Calculated properties

compound; system; functional; remark; result
amorphous Si36N22C28H54 (SiCN:H, [H] = 39 at.%); reaction Si-C + HBr → Si-Br + H-C of one molecule with one Si-C bond, at one 1.92 Å bond picked for a low transition state, with the attacked Si bonded to 2 N and 2 C, and the leaving C to 1 H and 3 Si at angles of 93°, 102° and 146° to the bond, in the product; r²SCAN+rVV10; the glass is a bond-switching model; "Bader charge of the attacked Si 2.84 e; Bader charge of the leaving C -1.39 e; Bader charge of the molecule's Br -0.69 e; Bader charge of the transferred H -0.02 e"
organosilicate glass (SiCOH) with CH3/Si = 2/3 (Si27C18O45H54 model); reaction Si-O + HBr → Si-Br + H-O of one molecule with one Si-O bond, at one 1.63 Å bond picked for a low transition state, with the attacked Si bonded to 3 O and 1 C, and the leaving O to 2 Si at an angle of 140° to the bond, before the molecule comes; r²SCAN+rVV10; the glass is a bond-switching model; "Bader charge of the attacked Si 3.15 e; Bader charge of the leaving O -1.65 e"